Formula; Symmetry; Method; Remark; Result
NaV2Se4; Pnnm; DFT-r2SCAN; -; magnetic moment 0.00 μB per atom
TlAsO2; Cc; HSE06+D3; -; formation energy -1.03 eV per atom
Fe(OH)3·H2O; Pc; r2SCAN+U+rVV10; -; density 2.89 g/cm³
LiBaAgS2; P4/nmm; DFT-HSE06; -; volume 21.5 Å³ per atom
Li2ZrCl6; R-3; G0W0 with the Bethe-Salpeter equation (from r2SCAN); estimated for the indirect exciton, with the direct one at 4.80 eV; calculated optical gap by G0W0 and the Bethe-Salpeter equation 4.70 eV
Tl2VOF5; Imm2; r2SCAN+rVV10; -; formation energy -2.48 eV per atom
K2TlSbTe4; I-42m; r2SCAN+rVV10; -; "density 5.25 g/cm³; energy above competing phases 35 meV/atom; cohesive energy 2.73 eV/atom"
Pb2YbF6; P-62m; DFT-HSE06; -; calculated band gap 0.00 eV